## H2_ad → 2 H_ad on Mo(321) with a preadsorbed I layer of 6.3 atoms nm⁻², 1.11 nm² cell
harmonic transition-state theory on optB88-vdW//rev-vdW-DF2 results
remark: the same calculation in rev-vdW-DF2 missed its lab check on clean surfaces' barriers; getting through the layer probably has a higher barrier; the saddle is mainly another motion than the bond's breaking
log10 of the backward rate constant in s⁻¹ (300 °C, per site at unit coverages): 2.8
log10 of the reaction probability per collision from the gas (300 °C, if the layer doesn't block it): -3.0